DFT results

Compound; Symmetry; Case; Theory; Remark; Result
LuNiPb; P6̄2m, no. 189; r2SCAN structure; LAK + Boltzmann transport with a constant mean free path; not checked against measurements; "three-axis average of the transverse orbital MR at a field-mean free path product of 100 T nm 1.3 %; three-axis average of the transverse orbital MR at a field-mean free path product of 1000 T nm 40 %; longitudinal Lorentz-force magnetoresistance Δρ/ρ_0 (three-axis mean, B × mean free path = 100 T nm) 0.60 %; longitudinal Lorentz-force magnetoresistance Δρ/ρ_0 (three-axis mean, B × mean free path = 1000 T nm) 15 %"
diamond cubic Si; -; Nb_Si center, charge 0, spin 1/2, about D2d symmetry, nucleus: Nb with 4 Si at 2.51 to 2.52 Å, part of the defect and with the most spin; HSE06; -; "Voronoi spin population of the atom 0.828 electrons; atomic s spin population ρ_s (PAW sphere) 0.009 electrons; atomic p spin population ρ_p (PAW sphere) 0.002 electrons; d contribution to the site's PAW-sphere spin magnetisation 0.653 electrons"
reaction HI* → H* + I* on Al-terminated θ-CuAl2(001) precovered with 13.7 O per nm²; -; 1.46 nm² cell; harmonic transition-state theory on r²SCAN+rVV10//rev-vdW-DF2; "the same calculation in rev-vdW-DF2 missed its lab check on clean surfaces' barriers; the layer has a lower arrangement that the search missed; the barrier may be far too high, as the path may not begin at the reactant's lowest pose; the saddle has no imaginary mode on a rigid slab; the surface itself rearranges; counts from the reactant's rearranged layer; the top may be too high, as its layer is in a higher form than the reactant's; may include a further rebuilding of the surface; the saddle is mainly another motion than the bond's breaking"; log10 of the unblocked reaction probability per gas-surface encounter at 300 °C (no blocking by the layer) -11.4
amorphous In-Ga-Zn oxide (In:Ga:Zn = 1:2:1); -; O atom (bonded to 4 In at 2.07 to 2.35 Å), defect-free, quenched sample 1; r2SCAN; "such values missed their lab check; a learned potential made the glass"; "oxygen-17 quadrupolar coupling C_Q 3.00 MHz; EFG tensor asymmetry 0.51"
InGaZnO₄ in the amorphous state; -; "O atom (bonded to 1 In, 1 Ga and 1 Zn; 3.45 Å from the defect) at an O vacancy (charge +2; the missing O was bonded to 1 Ga and 2 Zn; nearest metals Zn at 2.6 Å, Zn at 2.8 Å, Zn at 2.9 Å, Ga at 2.9 Å and Ga at 3.5 Å)"; LAK on r²SCAN geometries; "such values missed their lab check; a learned potential made the glass"; oxygen-17 quadrupolar coupling C_Q 4.09 MHz
Be-doped wurtzite ZnO with Be on 8.33% of cation sites; -; (0001) film at +1% biaxial strain, one quasi-random Zn44Be4O48 cell; PBEsol; not checked against measurements; square of the thickness-mode electromechanical coupling factor k_t 8.3 %
the gas-phase ion-pair formation e⁻ + Mo(O)H2 → MoH2⁺ (rearranged) + O⁻ + e⁻; -; -; CCSD(T)//ωB97X-D3(BJ); "not checked against measurements; some of this molecule's thresholds have a large triples correction"; thermochemical threshold at 0 K 12.19 eV
CH₂ on Co/Si-terminated CoSi(100) with 15.4 preadsorbed Si atoms per nm²; -; 1.17 nm² cell; rev-vdW-DF2; this method missed its lab check on clean surfaces; "formation energy (reference species: CH₄(g), H₂(g)) 0.09 eV; shift in adsorption energy vs. the clean surface (positive if weaker) -0.75 eV"
HfO₂(1̄11) (monoclinic, hydroxylated, 2.3 terminal OH nm⁻² + 2.3 bridging OH nm⁻²); -; "C atom (in C8H8O2Ru; bonded to H, 2 C and Ru; one of 4 alike) of the adsorbed product of the step Ru(chd)(CO)3 → Ru(chd)(CO)2* + CO (chd = 1,3-cyclohexadiene), coverage 0.76 per nm²"; r²SCAN ΔSCF on r²SCAN+rVV10 geometries; "its lab check passed, but had no case like this; the product may have lower forms"; C 1s binding energy (referenced to the vacuum level of the adsorbate-free surface, calibrated to one measured line) 289.31 eV
a free-standing (-201) film of 6 cation layers cut from β (C2/m) Ga2O3; -; indexed on a 12.2 × 3.0 × 5.8 Å cell, 2×1 cell, with 1 NH3 taken up on each face per 45 Å² cell; r²SCAN+rVV10; "not checked against measurements; sensitive to the arrangement of H"; "average bond length d of NH₂ with 2 cation neighbors on the lower-vacuum-level side 2.04 Å; mean q_Bader of NH₂ bound to 2 cations (face with lower E_vac) -0.51 e; average bond length of 2-fold coordinated O at the surface with the lower vacuum level 1.82 Å; mean Bader (AIM) charge per O atom bonded to 2 cations at the face whose vacuum level lies lower -1.27 e; average bond length of 3-fold coordinated O at the surface with the lower vacuum level 1.90 Å; mean Bader (AIM) charge per O atom bonded to 3 cations at the face whose vacuum level lies lower -1.29 e"
gas-phase dissociative ionization e⁻ + ZnCl2(NCMe) → ZnCl(NCMe) + Cl⁺ + 2 e⁻; -; NCMe: acetonitrile; ωB97M-V//ωB97X-D3(BJ); not checked against measurements; thermochemical threshold at 0 K 17.59 eV
Ru(0001) (clean surface); -; "reaction Ru(tmm)(CO)3 → C7H5O3Ru* + H* (by C-H scission; Ru(tmm)(CO)3 = tricarbonyl(trimethylenemethane)ruthenium) at a full inhibitor layer of ethanol (bound by EtOH → C2H5O* + ½ H2; 5.7 per nm²), 1.57 nm² cell"; optB88-vdW//r²SCAN+rVV10; "not checked against measurements; an unconfirmed saddle; the inhibitors move aside, over an unknown barrier"; "ΔE‡ relative to the separated reactants 0.83 eV; ΔE‡ (from the adsorbed state) 1.40 eV; ΔE_TS, inhibited minus uninhibited surface, each at its best site 3.55 eV"
4H-SiC; -; Gd_C center, on the 2a site with 4 Si neighbours at a mean 1.89 Å; DD-RSH-CAM; -; "nearest-neighbor Gd-Si distance (charge state +2) 2.37 Å; Gd displacement from the ideal lattice site, charge state +2 0.96 Å; nearest-neighbor Gd-Si distance (charge state +1) 2.36 Å; Gd displacement from the ideal lattice site, charge state +1 0.93 Å; nearest-neighbor Gd-C distance (charge state -1) 2.45 Å; Gd displacement from the ideal lattice site, charge state -1 0.91 Å"
ligand-exchange pathway from SiH₃N(CH₃)₂ + SiH₂Cl₂ to SiH₃Cl + SiH₂ClN(CH₃)₂ in the gas phase; -; -; transition-state theory with Eckart tunneling on r²SCAN-D4//ωB97X-D3(BJ); not checked against measurements; "log₁₀ of the rate coefficient in cm³ molecule⁻¹ s⁻¹ at 100 °C in the high-pressure limit -21.7; log₁₀ of the rate coefficient in cm³ molecule⁻¹ s⁻¹ at 200 °C in the high-pressure limit -20.5; log₁₀ of the rate coefficient in cm³ molecule⁻¹ s⁻¹ at 300 °C in the high-pressure limit -19.6; log₁₀ of the rate coefficient in cm³ molecule⁻¹ s⁻¹ at 400 °C in the high-pressure limit -19.0"
isolated neutral Mg–In atom pair; -; lowest electronic state found, the interaction energy over the bare nuclei's repulsion; scalar-relativistic r²SCAN; not checked against measurements; "ratio of the interatomic potential to the unscreened nuclear Coulomb repulsion at 0.5 Å 0.0665; ratio of the interatomic potential to the unscreened nuclear Coulomb repulsion at 0.6 Å 0.0457; ratio of the interatomic potential to the unscreened nuclear Coulomb repulsion at 0.7 Å 0.0328; ratio of the interatomic potential to the unscreened nuclear Coulomb repulsion at 0.8 Å 0.0243; ratio of the interatomic potential to the unscreened nuclear Coulomb repulsion at 0.9 Å 0.0174; ratio of the interatomic potential to the unscreened nuclear Coulomb repulsion at 1 Å 0.0122"
amorphous In-Zn oxide (In:Zn = 2:1); -; "Zn atom (neighbours O at 2.01, 2.03, 2.12 and 2.25 Å; H at 1.71 Å; nearest metal Zn at 2.88 Å; 1.71 Å from the defect) at an O vacancy holding two H (charge 0; as two H on metals; the missing O was bonded to 2 In and 2 Zn; nearest metals In at 2.1 Å, Zn at 2.2 Å, Zn at 2.3 Å, In at 2.3 Å and Zn at 3.3 Å)"; LAK ΔSCF on r²SCAN geometries; "not checked against measurements; a learned potential made the glass"; Zn 2p chemical shift in binding energy, referenced to the average of all Zn sites in the defect-free film 0.05 eV
gas-phase dissociative electron attachment e⁻ + ZnEt(OEt) → Zn(OEt)⁻ + C2H5; -; -; B2GP-PLYP-D3(BJ)//ωB97X-D3(BJ); not checked against measurements; thermochemical threshold at 0 K 1.25 eV
amorphous indium gallium zinc oxide with an atomic ratio of In:Ga:Zn = 2:1:1; -; "O atom (bonded to 2 In and 2 Ga; to 1 In and 2 Ga without the defect; 3.10 Å from the defect) at an O vacancy holding two H (charge +2; as one H on metal and a hydroxyl; the missing O was bonded to 1 In, 1 Ga and 2 Zn; nearest metals In at 1.8 Å, Zn at 2.0 Å, Zn at 2.2 Å, Ga at 2.4 Å and Zn at 3.6 Å)"; LAK on r²SCAN geometries; "such values missed their lab check; a learned potential made the glass"; oxygen-17 quadrupolar coupling C_Q 2.70 MHz
P21/c Hf₀.₅Zr₀.₅O₂ with 3.12% of the cations replaced by Mg, charge-balanced by O vacancies at 1.56% site concentration; -; stress-free, one quasi-random Zr16Hf15MgO63 cell; r²SCAN+rVV10; not checked against measurements; "shortest lattice parameter of the pseudocubic cell 5.117 Å; pseudocubic lattice parameter b_pc, with a_pc ≤ b_pc ≤ c_pc 5.196 Å; long-axis lattice parameter of the pseudocubic cell 5.280 Å"
CH₃CH₂CH on Mo(321); -; -; RPBE//rev-vdW-DF2; the same calculation in rev-vdW-DF2 missed its lab check; formation energy (reference species: CH₄(g), H₂(g)) 2.49 eV
wurtzite BeO; P63mc; Mg on Be's site, neutral, averaged over directions; r²SCAN + T-matrix and Boltzmann transport; this method missed its lab check; "defect density threshold for 10% suppression of κ_ph at room temperature 1.1e+19 per cm³; defect density threshold for 50% suppression of κ_ph at room temperature 1.4e+20 per cm³"
the gas-phase dissociation SiF3(OtBu) → SiF3 + OtBu; -; -; PBE0-D3(BJ)//ωB97X-D3(BJ); not checked against measurements; BDE(0 K) 5.23 eV
NiSi₂; Fm3̄m, no. 225; freestanding NW (wire axis ∥ [110], D = 1.02 nm), 24 atoms per repeat, as Ni8Si16, 300 K, current along the wire; PBEsol on rescaled r²SCAN geometries; not checked against measurements; "G_ball (ΔE_F = -0.2 eV) 6.10 G₀; G_ball (ΔE_F = -0.1 eV) 5.98 G₀; G_ball (ΔE_F = +0.1 eV) 6.74 G₀; G_ball (ΔE_F = +0.2 eV) 7.00 G₀"
gaseous InMe3(PH3); -; name: trimethyl(phosphine)indium; ωB97M-V without VV10//ωB97X-D3(BJ); -; permanent dipole moment (PDM) 3.07 D